TASK run on ZrTaNb₆ intermetallic (space group Amm2), sheared by +1.2% between the [001] and [010] axes finished: density of states within about 0.2 eV of the Fermi level = 1.330 states/eV per atom
DFT-PBEsol run on Al5 As1 In2 Sb6 (space group R3m), -4.5% (0001) biaxial strain, out-of-plane dimension fixed finished: mean in-plane stress, positive in tension = -6.850 GPa
DFT (LDA) run on HfZrNb₂Ga₂ intermetallic (space group P4/nmm) finished: theoretical band gap = 0.00 eV
DFT-r2SCAN run on Cl1 Cu1 La1 O7 Sb2 (space group P4/mmm), under an applied pressure of 12 GPa finished: volume = 13.7 Å³ per atom